{"compound": "Ag3PdHf2", "space_group": "P4mm", "method": "HISS", "mean density of states in a window of roughly ±0.4 eV centred on E_F [states/eV per atom]": 0.280}
{"compound": "ordered Hg0.75Zn0.25Se0.5Te0.5", "space_group": "Pm", "system": "neutral mercury vacancy defect (VHg) (site 2 of 3), vs. pure elements, 32 atoms/cell", "method": "HSE06 hybrid DFT", "defect formation enthalpy ΔH_f [eV]": 1.46}
{"compound": "Sc4IrCoNi2", "space_group": "R-3m", "method": "HSE06 hybrid DFT", "mean density of states in a window of roughly ±0.4 eV centred on E_F [states/eV per atom]": 0.476}
{"compound": "PdK2Te2", "space_group": "Cmc21", "method": "r2SCAN+SOC", "calculated E_gap [eV]": 1.02}
{"compound": "CuAu3(001) slab", "space_group": "Pmmn", "system": "thickness t = 9.8 Å", "method": "HSE12s", "remark": "doubtful: it includes the strain energy of another functional's geometry", "surface formation energy [J m-2]": 0.89}
{"compound": "Al2GaN3", "space_group": "C2/m", "method": "DFT (PBEsol)", "V/N [Å3/atom]": 8.7}
{"compound": "Pb3S2Se", "space_group": "P4/mmm", "system": "tin-for-lead substitution (SnPb) (next to 5 S and 1 Se), substitution level 1/12", "method": "HISS", "remark": "doubtful: the cells may differ in a second way, such as a distortion that only some of them made, so their differences needn't come from the stated change", "calculated largest eigenvalue gap in the neighborhood of the Fermi level [eV]": 0.907, "calculated ε(lowest unoccupied) − ε(highest occupied) [eV]": 0.907}
{"compound": "ordered Ge0.25Si0.75", "space_group": "Pmmn", "method": "PET-OMAD-S (machine-learned potential)", "enthalpy of formation [eV atom⁻¹]": 0.01}
{"compound": "WTe2", "system": "sulfur-for-tellurium substitution (STe) in a sheet, substitution level 1/24", "method": "HLE17", "remark": "doubtful", "ionization potential [eV]": 5.92}
{"compound": "ordered LaPt2Sn0.5Si1.5", "space_group": "C222", "system": "gallium-for-silicon substitution (GaSi) (5-fold site), substitution level 1/9", "method": "r2SCAN+rVV10", "mean density of states in a window of roughly ±0.4 eV centred on E_F [states/eV per atom]": 0.446}
{"compound": "beta-Mn-type Al2Mo3C", "system": "niobium-for-molybdenum substitution (NbMo), substitution level 1/12", "method": "HISS", "remark": "doubtful: the cells may differ in a second way, such as a distortion that only some of them made, so their differences needn't come from the stated change", "mean density of states in a window of roughly ±0.4 eV centred on E_F [states/eV per atom]": 0.395}
{"compound": "Ga2Al3NP4", "space_group": "P1", "method": "r2SCAN meta-GGA", "V/N [Å3/atom]": 17.9}
{"compound": "RaRhF6", "space_group": "R-3m", "method": "DFT (PBEsol)", "mean density of states in a window of roughly ±0.2 eV centred on E_F [states/eV per atom]": 0.906, "spin polarization P close to the Fermi level [%]": -97.62, "Hill shear modulus [GPa]": 20.24, "VRH Young's modulus [GPa]": 53.73, "second-order elastic constant C11 [GPa]": 82.12, "second-order elastic constant C12 [GPa]": 38.54}
{"compound": "Cd6STe5", "space_group": "P3m1", "system": "neutral fluorine interstitial (F_i), vs. pure elements, 36 atoms/cell", "method": "HSE06 hybrid DFT", "remark": "doubtful: it includes the strain energy of another functional's geometry", "defect formation enthalpy ΔH_f [eV]": -1.41}
{"compound": "KHgSe", "space_group": "C2/m", "system": "(001) surface, 21.7 Å film", "method": "PET-MAD-S 1.6+D3(BJ) (machine-learned potential)", "surface formation energy [J m-2]": 0.26}
{"compound": "MnLiSb", "space_group": "P4/nmm", "system": "neutral hydrogen interstitial (H_i), 24-site supercell", "method": "DFT (PBEsol)", "remark": "doubtful: this method may have relaxed the cell to another structure than the given one", "total spin moment per cell [Bohr magnetons]": 0.111}